First-principles data

With HSE06 ΔSCF on r2SCAN+rVV10 geometries, we obtain for a surface Ge atom (bonded to 3 Ge, and to O of the adsorbate; 2.8 Å below the adsorbate-free surface's top heavy atom) beside reacted O3 (split into O (on Ge) and O2 (on Ge)) on (OH + H)/Ge(100)-(2×1) (one pair per dimer, all OH on one side of the row) (adsorbate coverage of 0.78 per nm²) (remark: a 3p hole stands in for the 3d one; other products may be lower) a binding energy E_b of the germanium 3d5/2 level with respect to the vacuum level of the surface without adsorbates (calibrated to one measured line) of 34.47 eV and an E_B(Ge 3d5/2) − E_B(substrate Ge 3d5/2) of 0.51 eV.